Calculated properties

r²SCAN run on melt-quenched amorphous InGaZnO₄ (quench rate 3 K/ps), In atom (neighbours O at 2.06, 2.11, 2.21, 2.30, 2.33 and 2.34 Å; nearest metal Ga at 3.10 Å; 2.89 Å from the defect) at interstitial H (charge 0; as H on metal; nearest metals Zn at 1.7 Å, Ga at 2.1 Å, Ga at 2.6 Å, In at 2.9 Å and In at 3.3 Å) (remark: a learned potential made the glass; the structure isn't a minimum in HSE06; this form is never the stable one in HSE06) finished: s contribution to the local spin moment in the PAW sphere = -0.002 electrons, p-electron spin moment of the atom within its PAW sphere = -0.002 electrons, atomic d spin population ρd within the PAW radius = -0.001 electrons
HSE06 on r²SCAN geometries run on In-Ga-Zn oxide (amorphous, 5:1:3 metal atomic ratio), In atom (neighbours O at 2.07, 2.07, 2.09 and 2.17 Å; nearest metal Zn at 3.00 Å; 1.93 Å from the defect) at an O vacancy (charge +1; the missing O was bonded to 4 In; nearest metals In at 1.9 Å, In at 2.1 Å, In at 2.1 Å, In at 2.5 Å and Zn at 3.2 Å) (remark: a learned potential made the glass; the structure isn't a minimum in HSE06; it may ionize in a larger cell; this form is never the stable one in HSE06) finished: s contribution to the local spin moment in the PAW sphere = 0.031 electrons, p-electron spin moment of the atom within its PAW sphere = 0.025 electrons, atomic d spin population ρd within the PAW radius = 0.008 electrons
HSE06 on r²SCAN geometries run on amorphous ternary oxide containing gallium and zinc in a mole ratio of 2 to 1, Zn atom (neighbours O at 1.90, 1.95 and 2.04 Å; H at 1.79 Å; nearest metal Zn at 2.80 Å; 1.79 Å from the defect) at interstitial H (charge 0; as H on metal; nearest metals Zn at 1.7 Å, Zn at 1.8 Å, Zn at 2.1 Å, Ga at 3.3 Å and Ga at 3.5 Å) (remark: a learned potential made the glass; this form is never the stable one in HSE06) finished: s contribution to the local spin moment in the PAW sphere = -0.006 electrons, p-electron spin moment of the atom within its PAW sphere = 0.006 electrons, atomic d spin population ρd within the PAW radius = 0.027 electrons
LAK on r²SCAN geometries run on amorphous Ga-Zn oxide (Ga:Zn = 5:1), Ga atom (neighbours O at 1.83, 1.86, 1.87 and 1.90 Å; nearest metal Ga at 2.97 Å; 4.62 Å from the defect) at an O vacancy holding one H (charge 0; as H on metal; the missing O was bonded to 3 Ga; nearest metals Ga at 1.7 Å, Ga at 1.8 Å, Ga at 2.0 Å, Ga at 3.2 Å and Ga at 3.5 Å) (remark: a learned potential made the glass; this form is never the stable one in HSE06) finished: s contribution to the local spin moment in the PAW sphere = 0.006 electrons, p-electron spin moment of the atom within its PAW sphere = 0.005 electrons, atomic d spin population ρd within the PAW radius = 0.001 electrons
HSE06 on r²SCAN geometries run on amorphous In-Ga-Zn oxide (In:Ga:Zn = 3:1:2), In atom (neighbours O at 2.02, 2.05, 2.14, 2.25, 2.43 and 2.46 Å; nearest metal Ga at 3.09 Å; 3.33 Å from the defect) at interstitial H (charge 0; as H on metal; nearest metals Zn at 1.7 Å, Zn at 1.9 Å, Zn at 2.7 Å, In at 3.0 Å and Zn at 3.1 Å) (remark: a learned potential made the glass; the structure isn't a minimum in HSE06; this form is never the stable one in HSE06) finished: s contribution to the local spin moment in the PAW sphere = -0.001 electrons, p-electron spin moment of the atom within its PAW sphere = -0.001 electrons, atomic d spin population ρd within the PAW radius = 0.000 electrons
HSE06 on r²SCAN geometries run on amorphous ternary oxide containing indium and gallium in a mole ratio of 1 to 1, In atom (neighbours O at 2.07, 2.13, 2.14 and 2.26 Å; nearest metal Ga at 2.93 Å; 1.91 Å from the defect) at an O vacancy (charge +1; the missing O was bonded to 2 In and 1 Ga; nearest metals Ga at 1.7 Å, In at 1.9 Å, In at 2.7 Å, Ga at 3.1 Å and Ga at 3.3 Å) (remark: a learned potential made the glass; this form is never the stable one in HSE06) finished: s contribution to the local spin moment in the PAW sphere = 0.062 electrons, p-electron spin moment of the atom within its PAW sphere = 0.054 electrons, atomic d spin population ρd within the PAW radius = 0.013 electrons
r²SCAN run on In-Ga-Zn oxide (amorphous, 2:1:2 metal atomic ratio), In atom (neighbours O at 2.09, 2.15, 2.24, 2.26, 2.37 and 2.38 Å; nearest metal Ga at 3.11 Å; 5.3 Å from the defect) at an O vacancy (charge +1; the missing O was bonded to 1 In and 2 Ga; nearest metals Ga at 1.7 Å, Ga at 1.9 Å, In at 2.6 Å, Ga at 3.1 Å and Zn at 3.4 Å) (remark: a learned potential made the glass; this form is never the stable one in HSE06) finished: s contribution to the local spin moment in the PAW sphere = 0.002 electrons, p-electron spin moment of the atom within its PAW sphere = 0.001 electrons, atomic d spin population ρd within the PAW radius = 0.001 electrons
HSE06 on r²SCAN geometries run on amorphous ternary oxide containing indium and gallium in a mole ratio of 1 to 5, O atom (neighbours Ga at 1.83 Å (which has 4 O), Ga at 1.90 Å (5 O), Ga at 1.98 Å (6 O); 2.98 Å from the defect) at an O vacancy holding two H (charge +1; as H2; the missing O was bonded to 3 Ga; nearest metals Ga at 2.2 Å, Ga at 2.2 Å, Ga at 2.5 Å, In at 3.5 Å and Ga at 3.7 Å) (remark: a learned potential made the glass; it may ionize in a larger cell; this form is never the stable one in HSE06) finished: s contribution to the local spin moment in the PAW sphere = 0.006 electrons, p-electron spin moment of the atom within its PAW sphere = 0.028 electrons
r²SCAN run on In-Ga-Zn oxide (amorphous, 1:1:2 metal atomic ratio), In atom (neighbours O at 2.08, 2.09, 2.14, 2.22 and 2.23 Å; nearest metal Zn at 3.04 Å; 4.62 Å from the defect) at an O vacancy holding two H (charge +1; as H2; the missing O was bonded to 2 In and 2 Zn; nearest metals In at 2.1 Å, Zn at 2.3 Å, In at 2.6 Å, Zn at 3.0 Å and Ga at 3.4 Å) (remark: a learned potential made the glass; it may ionize in a larger cell; this form is never the stable one in HSE06) finished: s contribution to the local spin moment in the PAW sphere = 0.004 electrons, p-electron spin moment of the atom within its PAW sphere = 0.000 electrons, atomic d spin population ρd within the PAW radius = 0.000 electrons
r²SCAN run on amorphous In-Ga-Zn oxide (In:Ga:Zn = 1:3:6), O atom (neighbours Ga at 1.94 Å (which has 3 O), Zn at 2.00 Å (4 O), Zn at 2.01 Å (4 O), In at 2.25 Å (6 O); 2.6 Å from the defect) at an O vacancy (charge +1; the missing O was bonded to 1 Ga and 3 Zn; nearest metals Ga at 1.7 Å, Zn at 2.1 Å, Zn at 2.4 Å, Zn at 2.7 Å and Zn at 3.3 Å) (remark: a learned potential made the glass; this form is never the stable one in HSE06) finished: s contribution to the local spin moment in the PAW sphere = 0.013 electrons, p-electron spin moment of the atom within its PAW sphere = 0.067 electrons
r²SCAN run on In-Ga-Zn oxide (amorphous, 1:1:4 metal atomic ratio), In atom (neighbours O at 2.12, 2.15, 2.17, 2.20 and 2.25 Å; nearest metal Ga at 3.00 Å; 2.13 Å from the defect) at an O vacancy (charge +1; the missing O was bonded to 1 In, 1 Ga and 1 Zn; nearest metals Ga at 1.7 Å, In at 2.1 Å, Zn at 2.4 Å, In at 3.5 Å and In at 3.5 Å) (remark: a learned potential made the glass; it may ionize in a larger cell; this form is never the stable one in HSE06) finished: s contribution to the local spin moment in the PAW sphere = 0.021 electrons, p-electron spin moment of the atom within its PAW sphere = 0.016 electrons, atomic d spin population ρd within the PAW radius = 0.005 electrons
HSE06 on r²SCAN geometries run on amorphous ternary oxide containing indium and zinc in a mole ratio of 1 to 3, O atom (neighbours Zn at 1.90 Å (which has 3 O), Zn at 1.93 Å (4 O), Zn at 2.01 Å (4 O), In at 2.16 Å (6 O); 3.43 Å from the defect) at an O vacancy (charge +1; the missing O was bonded to 1 In and 3 Zn; nearest metals Zn at 2.0 Å, Zn at 2.2 Å, In at 2.4 Å, Zn at 2.8 Å and Zn at 3.4 Å) (remark: a learned potential made the glass; it may ionize in a larger cell; this form is never the stable one in HSE06) finished: s contribution to the local spin moment in the PAW sphere = 0.006 electrons, p-electron spin moment of the atom within its PAW sphere = 0.046 electrons